Simulation summary

B20 CoSi [P213], substitutional Sn on the Si site | RPBE (remark: not checked against measurements) | lowest principal elastic dipole moment (positive sign: defect expands the lattice): 12.3 eV | median of the three elastic dipole tensor eigenvalues (positive when the crystal tends to expand): 12.3 eV | highest principal component of the elastic dipole tensor, P_max (positive for expansion of the host): 16.8 eV
InGaZnO4 in the amorphous phase, O atom (bonded to 2 In and 1 Ga; 3.93 Å from the defect) at interstitial H (charge -1; as a hydroxyl; nearest metals Ga at 2.4 Å, In at 2.6 Å, Ga at 2.7 Å, Zn at 2.8 Å and In at 3.3 Å) | HSE06 on r2SCAN geometries (remark: such values missed their lab check; a learned potential made the glass; it may ionize in a larger cell; metals trap two of the electrons, and in HSE06 such forms are almost never as stable as charge +1) | NQCC C_Q for ¹⁷O: 4.83 MHz
aqueous cleavage of the Si-Si bond of Si(AsH2)(SiH3)(OH)-SiH3 (a cluster model of silicon with arsenic) by HF, associative attack at 1 molar etchant, with 3 more water molecules included explicitly | ωB97M-V/SMD//B3LYP-D4 (remark: this method missed its lab check) | relative Gibbs energy of the pre-reactive complex (25 °C, separated reactants as zero): 19.1 kJ/mol | ΔG_TS1 vs. isolated reactants (Si–F bond making plus 2 H transfers, T = 25 °C): 58.1 kJ/mol | ΔG(INT) vs. separated reactants (adduct, 25 °C): 46.1 kJ/mol | G(TS2) − G(separated reactants) for Si–Si breaking with 2 H transfers at 25 °C: 94.4 kJ/mol | Gibbs energy ΔG of the post-reactive complex relative to the reactants at infinite separation (25 °C): -89.6 kJ/mol
gaseous GaH(PH3), name: hydrido(phosphine)gallium | ωB97X-D3(BJ) | zero-point vibrational energy (ZPVE): 0.835 eV | min. harmonic vib. freq.: 56 1/cm | highest vibrational frequency in the harmonic approximation: 2501 1/cm
dissociative electron ionisation of an isolated C2H3Cl molecule into C2H3⁺, atomic chlorine and 2 outgoing electrons, parent molecule: chloroethylene | B2GP-PLYP-D3(BJ)//ωB97X-D3(BJ) (remark: this method's mean absolute error is over its lab check's limit) | 0 K thermochemical threshold energy: 12.54 eV
first intermediate in the aqueous cleavage of the Si-O bond of SiF3-OSi(NH2)3 (a cluster model of silicon oxynitride) by HF, 3 further explicit waters, etchant at 1 mol/L, associative path; at this point: adduct | B3LYP-D4/C-PCM | Si-O bond distance (bond to the leaving group): 1.632 Å
amorphous InGaZnO_x (In/Ga/Zn molar ratio 2/1/1), O atom (bonded to 3 In and 1 Zn at 1.99 to 2.28 Å), quenched structure 6, no defects | LAK on r2SCAN geometries (remark: such values missed their lab check; a learned potential made the glass) | NQCC C_Q for ¹⁷O: -2.13 MHz
regular In–O bond near the a-SiO2/a-InGaZnO4 interface (model 2), 0.4 Å into the amorphous SiO2 from interface 1, total charge 0, reaction: In-O + NH3 → In-NH2 + H-O | r2SCAN (remark: one path at one site in one model; the bonds that change differ from those named; may include a change elsewhere in the stack; not checked against measurements) | forward activation energy: 3.14 eV | back-reaction barrier, Eb,rev: 0.39 eV | ΔE_rxn: 2.75 eV
P–Sc pair (neutral atoms, isolated), lowest state found, impact parameter b = 0, vs. Ecm | scalar-relativistic MP2 (remark: not checked against measurements) | r_min(E = 1 eV): 1.707 Å | r_min(E = 3 eV): 1.635 Å | r_min(E = 10 eV): 1.443 Å | r_min(E = 30 eV): 1.199 Å | r_min(E = 100 eV): 0.939 Å | r_min(E = 300 eV): 0.688 Å
β-Si3N4 [P63/m], vanadium (V, which isn't a vacancy) on Si's site, in its lowest form at each charge | HSE06 (remark: not checked against measurements) | ΔEf (q = +1, EF = E_VBM) at a hydrostatic volume change ΔV/V0 = -1.5%: 89 meV | ΔEf (q = +1, EF = E_VBM) at a hydrostatic volume change ΔV/V0 = +1.5%: -88 meV | formation enthalpy change of the defect in charge state +1 with -2% equibiaxial strain in the (001) plane, Fermi energy at the valence-band edge: 131 meV | formation enthalpy change of the defect in charge state +1 with +2% equibiaxial strain in the (001) plane, Fermi energy at the valence-band edge: -173 meV | strain-induced shift in formation energy for the lowest-energy defect orientation, uniaxial stress along [100], -1% strain, q = +1, EF = E_VBM: 12 meV | strain-induced shift in formation energy for the lowest-energy defect orientation, uniaxial stress along [100], +1% strain, q = +1, EF = E_VBM: -37 meV
aqueous reaction HF + H15FSi10 (SMILES F[Si]12[SiH2][SiH]3[SiH2][SiH]([SiH2][SiH]([SiH2]3)[SiH2]1)[SiH2]2) → H16F2Si10 (SMILES F[Si]1(F)[SiH2][SiH]2[SiH2][SiH]([SiH3])[SiH2][SiH]([SiH2]2)[SiH2]1), 1 M undissociated species in pure water, implicit solvent only | PBE0-D3(BJ)/SMD//B3LYP-D4 (remark: checked against only a few measurements; the continuum hydrates HF too weakly) | Gibbs free energy change for the reaction at 25 °C: -65.6 kJ/mol
alpha-Al2O3 [R-3c], substitutional N on the O site next to substitutional N on the O site, charge +2, spin 1, about C1 symmetry, nucleus: Al with 5 O at 1.79 to 1.98 Å and 1 N at 2.25 Å, 2.25 Å from the atom with the most spin | HSE06 (remark: the isotropic part lacks core polarization) | smallest-magnitude principal component of A(²⁷Al): 5.42 MHz | intermediate-magnitude principal component of A(²⁷Al): 5.68 MHz | ²⁷Al principal hyperfine constant Aii (largest in magnitude): 13.3 MHz
clean molybdenum (110) surface, reaction MoCl5 → MoCl4* + Cl* at a full inhibitor layer of acetone (bound by acetone → C3H5O* + ½ H2; 4.6 per nm²), in-plane cell area 1.54 nm², pressure of the gas 10 Pa | transition-state theory on optB88-vdW//r2SCAN+rVV10 (remark: not checked against measurements; each molecule is taken to wait as the bound ion; from a constrained structure, not a true saddle; the adsorbed precursor is ionized, so this holds only at about one per cell; the inhibitors move aside, over an unknown barrier; with estimated vibrations) | log10 of the forward rate constant from the adsorbed state (s⁻¹) at 400 °C: 8.2
Si(100)-(2×1) with Cl-Si-Si-Cl surface dimers (one Cl per dimer atom), reaction Cl* + AsH3 → AsH2* + HCl, in-plane cell area 1.18 nm², pressure of the gas 10 Pa | transition-state theory on ωB97M-V//r2SCAN+rVV10 (remark: r2SCAN+rVV10 missed its lab check on sticking probabilities) | lg(r_net / s⁻¹) per site, competing pathways excluded, T = 150 °C: -12.1 | lg(r_net / s⁻¹) per site, competing pathways excluded, T = 250 °C: -9.6 | lg(r_net / s⁻¹) per site, competing pathways excluded, T = 350 °C: -7.8 | lg(r_net / s⁻¹) per site, competing pathways excluded, T = 450 °C: -6.6
HfBr2⁻ formation by electron attachment to gas-phase HfOBr2 with loss of a neutral oxygen atom | B2GP-PLYP-D3(BJ)//ωB97X-D3(BJ) (remark: not checked against measurements) | 0 K thermochemical threshold energy: 6.00 eV
Ru(0001)-(2×2) with 0.25 ML of O in hcp sites, surface Ru atom (bonded to H, O and 9 Ru; 1.1 Å below the adsorbate-free surface's top heavy atom; one of 6 alike) beside reacted trisilylamine (split into H4NSi3 (on O and Ru) and 5 × H (on Ru)), coverage = 0.99/nm2 | r2SCAN+rVV10 (remark: other products may be lower) | interatomic distance between bonded Ru and H atoms: 1.96 Å | interatomic distance between bonded Ru and O atoms: 2.01 Å | shortest Ru-Ru bond distance: 2.56 Å | max. Ru-Ru bond distance: 2.84 Å